Within LDA+SOC, triclinic Ca₃At₂I₄ in P1̄ (remark: doubtful: it includes the strain energy of another functional's geometry) is found to have a mixing enthalpy with respect to P3̄m1 CaAt₂ and P3̄m1 CaI₂ of 2.006 meV per atom.